DFT results

According to PET-OMat-S+D3(BJ) (machine-learned potential), C10H6Tl2F4N4 (C2/m, #12) (at a pressure of 4 GPa) has a wavenumber of the lowest-lying optical phonon at the Brillouin zone centre (negative if imaginary) of 32.04 cm⁻¹. According to PET-OMAD-S (machine-learned potential), BiNa3Se4 (Cmmm, #65) has a wavenumber of the lowest-lying optical phonon at the Brillouin zone centre (negative if imaginary) of 44.58 cm⁻¹. At the MACE-MPA-0 (machine-learned potential) level, SnNiCo (P-62m, #189) shows a wavenumber of the lowest-lying optical phonon at the Brillouin zone centre (negative if imaginary) of 52.27 cm⁻¹. According to r2SCAN meta-GGA, a sheet of AmOI (remark: doubtful) has a wavenumber of the lowest-lying optical phonon at the Brillouin zone centre (negative if imaginary) of 47.65 cm⁻¹. According to rVV10, C8H7BrO2 (P-1) (at 6 GPa) has a wavenumber of the lowest-lying optical phonon at the Brillouin zone centre (negative if imaginary) of 68.22 cm⁻¹. According to r²SCAN+D3(BJ), C2H12Ga2N2 (P21/c) (at 4 GPa) has a wavenumber of the lowest-lying optical phonon at the Brillouin zone centre (negative if imaginary) of 48.66 cm⁻¹. According to PET-OMAD-S (machine-learned potential), AlCaGe (P-6m2, #187) (cell parameters taken from BaAlGe) has a wavenumber of the lowest-lying optical phonon at the Brillouin zone centre (negative if imaginary) of -76.72 cm⁻¹. At the DFT (PBEsol) level, Al3In2As3Sb2 (Imm2, #44) shows a wavenumber of the lowest-lying optical phonon at the Brillouin zone centre (negative if imaginary) of 33.31 cm⁻¹.